Computed values

Experiment gives unstrained SrTiO3 (Pm-3m) an electronic permittivity of 6.1 (refractive index squared). tausonite (STO) (+1.5% strain applied along the [001] axis) was studied in PBE, where its minimum optical phonon frequency ω_min at the Γ point (imaginary modes negative) equals -197.2 1/cm and its ⟨ε_∞⟩ equals 6.353.

Within PBEsol, HfGe3O8 in P2 (remark: doubtful) is found to have a m_h* (harmonic average over directions) of 1.874 m_0.

antiperovskite Ca₃PbO (-1% strain applied along the [110] axis) was studied in MACE-MPA-0 (machine-learned potential) (remark: without LO-TO splitting), where its highest-frequency Γ mode without LO–TO splitting equals 255 1/cm.

Within PBE, LiCaMg₂ in P4/mmm is found to have a unit cell dimension a of 3.614 Å, a c of 7.909 Å, a D_calc of 1.537 g/cm^3, a mean nearest-neighbour distance of 3.131 Å, a shortest Ca–neighbor distance in the first coordination shell of 3.472 Å and a longest Ca bond length in the first coordination shell of 3.955 Å.

MgZnSc₄Se₈ in F-43m (ε_biax = -3% in the (001) plane, all other strains zero) was studied in PBEsol, where its total energy per atom referenced to zero strain equals 20.26 meV atom⁻¹ and its mean in-plane stress (negative in compression) equals -4.700 GPa.

Within LDA, Hg₂Zn₄Se₃Te₃ in P3m1 (remark: doubtful) is found to have an elastic stiffness c44 of 15.95 GPa, a ν_H of 0.384, a speed of sound (longitudinal, polycrystalline) of 3.580 km/s, a polycrystalline shear wave velocity of 1.555 km/s and a Debye temperature Θ_D from the average sound velocity of 176.0 K.

Li3VTe3S in R3m was studied in PBE, where its average electron effective mass equals 1.94 m_0.

HfTi₂VO₈ in Cm ((001) in-plane biaxial strain of -1.5%) was studied in PBE, where its average volume per atom equals 12.5 Å³ per atom.

YReRu₂Si₂ in Cmmm (-1% strain applied along the [100] axis) was studied in PBE, where its average volume per atom equals 16.3 Å³ per atom.

Within PBE, ordered NiGe₀.₂₅Si₀.₇₅ in Pm is found to have an average volume per atom of 12.6 Å³ per atom.

Within GFN1-xTB (tight binding), ordered Sn₀.₁Si₀.₄Ge₀.₅ in I-4m2 (+1% strain applied along the [001] axis) is found to have a total energy per atom referenced to zero strain of 0.506 meV atom⁻¹ and a uniaxial normal stress (compression negative) of 0.678 GPa.

YScGaN₃ in P3m1 ((0001) in-plane biaxial strain of -3.6%) was studied in PBEsol, where its ε_zz (z normal to the (0001) plane) equals 1.921 %.

Within PBE+D3(BJ), BiSbTe₃ in P2₁/m is found to have an average volume per atom of 32.6 Å³ per atom.

BaCrSb₂ in I4/mmm (+2.4% strain applied along the [100] axis) was studied in PBE, where its c equals 24.71 Å, its D_calc equals 5.893 g/cm^3, its mean nearest-neighbour distance equals 3.046 Å, its shortest Sb–neighbor distance in the first coordination shell equals 2.738 Å, its longest Sb bond length in the first coordination shell equals 3.142 Å and its ⟨ε_⊥⟩ equals -0.789 %.

Within r2SCAN+SOC, Y₄AgHg₂Cd in R-3m (remark: doubtful: it includes the strain energy of another functional's geometry) is found to have a formation energy of -0.54 eV atom⁻¹.

Within MACE-MPA-0 (machine-learned potential), MoCu₅ in R-3c is found to have a G_H of 46.05 GPa, a Young's modulus (Voigt–Reuss–Hill average) of 126.4 GPa, an elastic stiffness c11 of 248.7 GPa, an elastic stiffness c12 of 155.7 GPa, an elastic stiffness c13 of 109.5 GPa and an elastic stiffness c33 of 241.8 GPa.